Computed values

With rev-vdW-DF2, we obtain for Ir_2 on bare Si(100)-p(2×2) with tilted (buckled) dimers (lowest-energy configuration found, surface reaction allowed) (remark: the same calculation in r2SCAN+rVV10 missed its lab check; may include a change of the surface itself; an atom lies within the surface; it reacts with the surface, and a lower structure may well be missing) an island binding energy per atom with respect to well-separated adatoms (> 0 if bound) of 0.02 eV and an E_form per atom (vs. bulk metal) of 0.25 eV.
With r2SCAN+rVV10, we obtain for a 4-atom Sn cluster on TiN(111) capped by 1 ML F occupying the N sites of the following layer (most stable configuration found, no reaction with the surface) (remark: this method missed its lab check; rests on an intact structure that is metastable against reacting with the surface; an idealized termination) an island binding energy per atom with respect to well-separated adatoms (> 0 if bound) of 2.04 eV and an energy required to detach a single atom from the cluster onto the bare surface as an isolated adatom of 3.29 eV.
Calculations on a 4-atom Fe cluster on α-cristobalite SiO2(101) with 2.4 OSiMe3 and 2.4 OH per nm² (lowest form found, unreacted with the surface) with PBEsol (remark: the same calculation in r2SCAN+rVV10 missed its lab check; may include a change of the surface itself; an atom lies within the surface; rests on an intact structure that is metastable against reacting with the surface) yield an island binding energy per atom with respect to well-separated adatoms (> 0 if bound) of 2.36 eV, an energy required to detach a single atom from the cluster onto the bare surface as an isolated adatom of 3.81 eV, an E_form per atom (vs. bulk metal) of 2.64 eV, an Eb = (E_slab + n E_atom − E_cluster/slab)/n of 3.02 eV and an E_2 + E_2 − EN (adsorbed clusters, N the total number of atoms) of 4.17 eV.